DFT results

crystal, symmetry, system, method, remark, result
intermetallic Ti3Co2Ir3, "P-62m, No. 189", -1.2% uniaxial strain along [0001], DFT-r2SCAN, without LO-TO splitting, highest optical phonon frequency at Γ 286 1/cm
intermetallic Rb2CuBi, "Cmcm, No. 63", -, DFT-r2SCAN, -, electron effective mass 0.21 mₑ